Computed values

Compound  Symmetry  System  Method  Remark  Hf 4f core-level shift with respect to Hf_Si in the 0 charge state [eV]
alpha-quartz SiO2  P3221  Hf on Si's site next to interstitial K, charge +1, atom: Hf with 4 O at 1.91 to 1.97 Å, part of the defect  HSE06 ΔSCF on r2SCAN geometries  such values missed their lab check, which had only other elements; the frozen core may make Hf's shifts 10 to 20% too large  0.86